Simulation summary

crystal & space group & theory & net moment with spins free to turn [μB per formula unit] \\
\hline
CaFeO$_3$ & Pnma, No. 62 & r2SCAN, by a search for non-collinear orders & 3.89 \\